Within rev-vdW-DF2//r2SCAN+rVV10, the reaction Mo(cht)(CO)2* + H2 → Mo(cht)(CO)2(H2) (which leaves the surface) on amorphous Si3N4 (4.3 NH2/nm², 4.3 NH/nm²) after the reaction Mo(cht)(CO)3 → Mo(cht)(CO)2* + CO (simulation cell cross-section 1.16 nm²) (remark: not checked against measurements; a lower path may exist; its edge-sharing tetrahedra may be unusually reactive; one patch of a glass that a learned potential made; the slab has a lower form) is found to have an energy barrier with respect to the adsorbed state of 1.05 eV and a saddle-point energy relative to the isolated reactants of 0.97 eV.

Within ωB97M-V//r2SCAN+rVV10, the reaction [C2H3O2]* + HfCp2Cl2 → Cl* + [C2H3O2]Hf(C5H5)2Cl (HfCp2Cl2 = dichlorobis(cyclopentadienyl)hafnium) at a full inhibitor layer of acetic acid (bound by AcOH + OH* → C2H3O2* + H2O; 3.4 per nm²) on amorphous SiO2 film surface with an areal OH density of 4.1/nm² (simulation cell cross-section 1.45 nm²) (remark: not checked against measurements; one patch of a glass that a learned potential made; the slab has a lower form) is found to have a reaction energy between isolated reactants and isolated products of 0.41 eV.